r²SCAN gives half-Heusler TaCoSn a D_calc of 11.48 g/cm³, a signed distance to the hull of all other phases (positive above) of -110 meV per atom and an E_coh of 5.56 eV/atom.

r2SCAN+rVV10 predicts that Cs2CoO3 in C2/m has a calculated minimum vertical gap between the valence and conduction bands of 1.31 eV.

PBEsol gives monoclinic LiAgMn2O5 in C2/m a magnetic moment per atom of 0.00 Bohr magnetons per atom.

HSE06 gives orthorhombic CsHg2AlS4 in C2221 a calculated minimum vertical gap between the valence and conduction bands of 2.28 eV.

r²SCAN gives NaYbS2 in R-3m an elastic shear modulus of 31.1 GPa and a Young modulus of 77 GPa.

HSE06 predicts that zinc blende MgTe has a calculated minimum vertical gap between the valence and conduction bands of 3.27 eV. Experimentally, it has a band gap of 3.4 eV (zincblende, direct, low temperature).

r²SCAN predicts that rhombohedral LuP3O9 in R32 has a ΔEf of -2.70 eV/atom.

PBE gives tetragonal KNdTe4 in P4/nbm a ΔEf of -0.96 eV/atom.

r2SCAN+rVV10 predicts that tetragonal SrMnP in P4/nmm has a D_calc of 3.95 g/cm³, an E_coh of 3.88 eV/atom and a DOS(EF) of 0.30 per eV per atom.

r2SCAN+U gives orthorhombic Ni3O4 in Cmmm a D_calc of 5.75 g/cm³ and a signed distance to the hull of all other phases (positive above) of 11 meV per atom.

r²SCAN gives orthorhombic RbPbF3 in Pna21 a calculated minimum vertical gap between the valence and conduction bands of 4.40 eV.

HSE06 gives hexagonal KAgS in P63/mmc a calculated minimum vertical gap between the valence and conduction bands of 1.38 eV.

r²SCAN gives tetragonal LaHfN2 in P4/nmm a magnetic moment per atom of 0.00 Bohr magnetons per atom.

r²SCAN predicts that tetragonal ThOTe in P4/nmm has a D_calc of 8.52 g/cm³, a signed distance to the hull of all other phases (positive above) of -92 meV per atom and an E_coh of 6.58 eV/atom. In the lab, ThOTe (P4/nmm) shows a density of 9.72 g/cm³ (PbFCl type, X-ray density, X-ray diffraction).

HSE06 gives KAlTe2 in C2/c a calculated VBM–CBM gap of 2.82 eV.

r²SCAN gives orthorhombic Li3BeO(PO4) in Pna21 a ΔEf of -2.61 eV/atom.

r²SCAN gives orthorhombic NaTl2LuF6 in Pmma a mean atomic volume of 16.9 A^3/atom.

PBEsol+DMFT at 600 K with a fixed double counting, paramagnetic predicts that cubic NiSeS in P213 (double counting: fixed, kelvin: 600) has a DFT+DMFT mass enhancement factor of 1.8, a Sommerfeld coefficient γ per formula unit from DMFT of 11.0 mJ/(mol K²), a largest PM-state long-lived site magnetic moment along one axis calculated with DMFT of 0.4 Bohr magnetons and a max. local √⟨m_z²⟩ (DMFT) of 1.12 Bohr magnetons.

r2SCAN+rVV10 predicts that orthorhombic Mg2PoTe in Pbam has a ΔEf of -0.86 eV/atom.

HSE06 predicts that tetragonal Na2TiN2 in P4/nmm has a ΔEf of -0.73 eV/atom.

HSE06 predicts that rhombohedral LiBeAs in R3m has a calculated minimum vertical gap between the valence and conduction bands of 2.74 eV.

r2SCAN+U fit to orders, mean field predicts that hexagonal MnO in P63/mmc (transition: Néel) has a MFA antiferromagnetic transition temperature T_N by energy-mapping analysis of 229 K.

r²SCAN predicts that hexagonal YFeNi4 in P-6m2 has a magnetic moment per atom of 0.74 Bohr magnetons per atom. Measurements on YFeNi4 (P6/mmm) find a saturation moment per atom of 0.597 μB.

r2SCAN+rVV10 gives cubic BiXeBr3 in I4132 a D_calc of 4.90 g/cm³, a signed distance to the hull of all other phases (positive above) of 2 meV per atom and an E_coh of 2.08 eV/atom.